| crystal | space group | case | method | result |
|---|---|---|---|---|
| GaAlIn2NAs3 | Pmm2 | - | r2SCAN | DOS near EF (about ±0.2 eV) 0.024 states/eV per atom |
| Ir2NiTa | I-4m2, #119 | - | PBEsol | DOS near EF (about ±0.2 eV) 1.190 states/eV per atom; Fermi-surface average of vF 2.028 10⁵ m/s; arithmetic mean of the Voigt and Reuss shear moduli 134.1 GPa; Hill-averaged Young's modulus 351.3 GPa; elastic stiffness coefficient c11 430.4 GPa; elastic stiffness coefficient c12 263.4 GPa |
| Sr2ZnIn3 | Cm | - | HSE06 | DOS near EF (about ±0.2 eV) 0.300 states/eV per atom |
| Ag3Ir | Cmmm, #65 | - | vdW-DF3-opt2 | DOS near EF (about ±0.2 eV) 0.715 states/eV per atom; Fermi-surface average of vF 3.982 10⁵ m/s |
| L12 Ru3Nb | - | +2% uniaxial deformation along [001], cell otherwise fixed | LDA | DOS near EF (about ±0.2 eV) 1.080 states/eV per atom; Fermi-surface average of vF 4.924 10⁵ m/s; total energy per atom referenced to zero strain 7.439 meV per atom; uniaxial stress (tension positive) 8.336 GPa |
| Bi2ZnMg2 | P3m1, #156 | - | r2SCAN | DOS near EF (about ±0.2 eV) 0.106 states/eV per atom |
| GeSiCSn | P3m1 | at 10 GPa | MS2 | DOS near EF (about ±0.2 eV) 0.026 states/eV per atom |
| Pd3Mg2Sb | P-3m1, #164 | - | OFR2 | DOS near EF (about ±0.2 eV) 0.346 states/eV per atom |
| Ir2B3 | P63/mmc | - | PBEsol | DOS near EF (about ±0.2 eV) 0.234 states/eV per atom; arithmetic mean of the Voigt and Reuss shear moduli 118.2 GPa; Hill-averaged Young's modulus 314.6 GPa; elastic stiffness coefficient c11 385.3 GPa; elastic stiffness coefficient c12 236.7 GPa; elastic stiffness coefficient c13 209.4 GPa |
| silicon carbide (SiC) | Cm, #8 | - | PBEsol | DOS near EF (about ±0.2 eV) 0.172 states/eV per atom |
| In4NAs3 | P3m1, #156 | - | HSEsol | DOS near EF (about ±0.2 eV) 0.053 states/eV per atom |
| Sc2B | P-3m1, #164 | same cell size and shape as Sc2C | HISS | DOS near EF (about ±0.2 eV) 0.810 states/eV per atom; Fermi-surface average of vF 3.486 10⁵ m/s |
| Pd2LaSb | R-3m, #166 | - | PBEsol | DOS near EF (about ±0.2 eV) 0.385 states/eV per atom; Fermi-surface average of vF 6.321 10⁵ m/s; arithmetic mean of the Voigt and Reuss shear moduli 29.22 GPa; Hill-averaged Young's modulus 79.02 GPa; elastic stiffness coefficient c11 152.9 GPa; elastic stiffness coefficient c12 75.60 GPa |
| TaNb2C2 | R-3m | - | HSE03 | DOS near EF (about ±0.2 eV) 0.286 states/eV per atom |
| Pb2Ge3 | C2/m, #12 | - | optB86b-vdW | DOS near EF (about ±0.2 eV) 0.172 states/eV per atom |
| AgY2Ga | Fm-3m, #225 | - | LDA | DOS near EF (about ±0.2 eV) 0.903 states/eV per atom; Fermi-surface average of vF 2.284 10⁵ m/s |